First-principles data

am-InGaZnO4, O atom (bonded to 2 In, 1 Ga and 1 Zn; 3.29 Å from the defect) at interstitial H (charge -1; as H on metal; nearest metals In at 1.8 Å, In at 1.9 Å, Ga at 3.1 Å, Ga at 3.2 Å and Zn at 3.4 Å) by LAK on r²SCAN geometries (remark: such values missed their lab check; a learned potential made the glass; usually not the lowest form at this charge; includes a lasting rearrangement of the glass) -> nuclear quadrupole coupling constant C_Q of ¹⁷O 1.92 MHz